Calculations on a La atom occupying an Al lattice site neighboring an O self-interstitial in alpha-alumina (charge -1, spin 1/2, about C1 symmetry, nucleus: O with 3 Al at 1.79 to 1.86 Å and 1 La at 2.55 Å, 2.13 Å from the atom with the most spin) with r2SCAN on HSE06 geometries (remark: this charge is never the stable one) yield a quadrupolar coupling constant χ of oxygen-17 of 2.77 MHz and a Voronoi atomic spin population ρ of 0.058 electrons.
With binary-encounter-Bethe (BEB) theory on G0W0 levels//ωB97X-D3(BJ), we obtain for gaseous GeMe3(Me-amd) (name: (N,N'-dimethylacetamidinato)trimethylgermane) (remark: not checked against measurements) a position of the maximum in the electron ionisation cross-section of 71 eV.
Calculations on a C atom occupying an O lattice site neighboring a N atom occupying an O lattice site in ordered Hf0.5Zr0.5O2 (Pc, #7) (polar orthorhombic phase, Hf and Zr in alternate (001) planes, charge 0, spin 1/2, on the O site with 2 Hf and 2 Zr at a mean 2.19 Å and the O site with 2 Hf and 2 Zr at a mean 2.19 Å, about C1 symmetry, nucleus: Hf with 6 O at 2.07 to 2.22 Å and 1 C at 2.38 Å, 2.38 Å from the atom with the most spin) with r2SCAN on HSE06 geometries (remark: the isotropic part lacks core polarization) yield an isotropic hyperfine coupling constant of ¹⁷⁷Hf of 58.4 MHz and an axial part (A∥ − A_iso)/2 of the ¹⁷⁷Hf hyperfine tensor of 4.78 MHz.
Calculations on the reaction of 5 Ti(N(CH3)2)4 with 6 Si2Cl6, both gaseous, to give solid Ti5Si3 plus 9 SiCl4, 20 CH3NCH2 and 10 H2 in the gas phase with CCSD(T) with measured sublimation enthalpies and rev-vdW-DF2's formation energy of the solid yield a reaction enthalpy at 298 K of 22.16 eV.